{"compound": "aminated monoclinic HfO2(001) with 3.8 × 10¹⁴ cm⁻² bridging NH2 and 3.8 × 10¹⁴ cm⁻² bridging OH", "system": "C atom (bonded to 3 F and C; one of 2 alike) of intact adsorbed hexafluoroacetylacetone (enol), coverage 0.95 × 10¹⁴ cm⁻²", "method": "r²SCAN+rVV10", "remark": "the surface is metastable, as it has a lower form; at best metastable, as a reacted form is lower; a bond of the surface opens", "shortest C-F bond distance [Å]": 1.33, "longest C-F bond distance [Å]": 1.36, "C–C bond length [Å]": 1.55, "vertical distance above the highest heavy atom of the adsorbate-free surface [Å]": 2.5}